When rhombohedral Nb2LiKO6 (space group R3) is calculated with SevenNet-0 (machine-learned potential), the formation energy is -2.4 eV/atom.
We ran PBEsol on a (0001) slab of trigonal MnFe2 (space group P-3m1) (slab thickness = 17.9 Å) (remark: not the ground state; doubtful) and found that its calculated band gap is 0.0 eV.